First-principles data

[r²SCAN] Y₄CoGa₃ [No. 25], V_{Ga}× (site 1 of 3), 32 atoms/cell: maximum displacement of a host atom from its unrelaxed position = 0.240 angstrom
[PET-OMAD-S (machine-learned potential)] YAu₆Al [No. 12]: G_VRH = 19.29 GPa, VRH-averaged elastic modulus E = 55.10 GPa, ν_VRH = 0.428, longitudinal sound speed in the polycrystalline material = 3.183 km/s, v_t (polycrystal) = 1.127 km/s, Debye temperature from elastic constants = 146.2 K
[LDA] CaMg₃(10-11) surface [No. 194], 11.8 Å thick (remark: doubtful: it includes the strain energy of another functional's geometry): surface energy σ = 0.75 J m⁻²
[GGA-PBEsol] NbV₂Mo(110) surface [No. 123], 6.5 Å thick: electron work function = 4.72 eV
[r²SCAN] Mo [Im-3m], Sc substituting for Mo, 1 in 32 (remark: doubtful): density of states within about 0.4 eV of the Fermi energy = 0.550 states/eV per atom
[r²SCAN] Pd₉Te₁₆N₂ [No. 12], closely spaced dopants: minimum distance between the two nitrogen atoms = 2.676 angstrom
[SCAN+rVV10] FePt₂Ga(100) surface [No. 139], 3.9 Å thick: electron work function = 5.08 eV
[r²SCAN] Ni₂AuIn₄ [No. 166]: unit-cell parameter a = 4.196 angstrom, c = 27.13 angstrom, density = 9.318 g/cm3, mean NN distance = 2.638 angstrom, shortest nearest-neighbor distance = 2.631 angstrom
[HSE06] MgY2Te4 [C2/m], (001) surface, 13.1 Å film: theoretical minimum direct energy gap = 0.710 eV
[GGA-PBEsol] lanthanum dititanate [No. 12], V_{Ti}×, 33 atoms/cell: theoretical largest energy gap near the Fermi level = 2.075 eV, theoretical occupied-unoccupied gap = 2.075 eV [experimental value: undoped La2Ti2O7 (monoclinic perovskite, P21): band gap = 3.8 eV]
[r²SCAN] Rh₂InSi [No. 123]: density of states within about 0.4 eV of the Fermi energy = 0.299 states/eV per atom
[HSE06] Nb₅Ir₄Pd(101) surface [No. 123], 11.2 Å thick: theoretical band-gap energy = 0.00 eV